At the r²SCAN+rVV10//rev-vdW-DF2 level, the elementary step HCOOH* → CHOH* + O* on CH3-covered Ru(0001) with 5.9 preadsorbed CH3 per nm² (simulation cell of 1.02 nm² in the surface plane) (remark: the same calculation in rev-vdW-DF2 missed its lab check on clean surfaces' barriers; an adsorbed state may be short-lived) shows a reverse barrier referenced to the products adsorbed separately of 1.17 eV.
At the RPBE//rev-vdW-DF2 level, dissociation of adsorbed SiH3Cl into SiH3* and Cl* on Si-terminated WSi2(112) (tetragonal phase) bearing 4.8 CH3 per nm² (simulation cell of 1.24 nm² in the surface plane) (remark: the barrier may be too high, as the path starts above the reactants' lowest state; the surface itself rearranges; the layer rearranges into a higher form than its reference, and a lower one may exist; DFT didn't follow the whole path) shows a reverse barrier referenced to the products adsorbed separately of 1.18 eV and a transition-state energy relative to the gas-phase reactant of 2.53 eV.